DFT results

Crystal	Space group	System	Method	Electronic density of states near the Fermi level (within about 0.2 eV) [states/eV per atom]
rock-salt molybdenum mononitride	-	-	r²SCAN	0.832
Cd$_2$NF	R-3m, rhombohedral	under uniaxial strain of +1.5% in the [0001] direction	r²SCAN	0.129